Calculated properties

Pb$_4$CdSTe$_4$ (No. 166) by r2SCAN+SOC (remark: doubtful: the gap is so narrow that the bands may be inverted) → hole effective mass (harmonic mean over directions) 0.091 mₑ
BaSrZnTeO6 (F-43m) by DFT (r2SCAN) (remark: doubtful) → hole effective mass (harmonic mean over directions) 1.191 mₑ
PbTi$_2$SnO$_6$ (No. 160) by hybrid DFT (HSE06) → hole effective mass (harmonic mean over directions) 0.670 mₑ
Ga2AlInAs3Sb (Cm) by HISS → hole effective mass (harmonic mean over directions) 0.164 mₑ, alloy formation enthalpy from the Fmm2 parent compounds Ga$_2$Al$_2$As$_3$Sb and Ga$_2$In$_2$As$_3$Sb -1.167 meV per atom
Cs$_4$TlI$_3$Cl$_2$ (No. 1) by DFT (r2SCAN) (remark: doubtful) → hole effective mass (harmonic mean over directions) 5.738 mₑ
AlGa$_3$P$_2$AsSb (No. 25) by DFT (r2SCAN) (remark: doubtful) → hole effective mass (harmonic mean over directions) 0.304 mₑ
ZnGePAs (No. 9) by DFT (LDA) → hole effective mass (harmonic mean over directions) 0.105 mₑ
Cd$_3$BeS$_3$Te (No. 160) by r2SCAN+rVV10 (remark: doubtful) → hole effective mass (harmonic mean over directions) 0.488 mₑ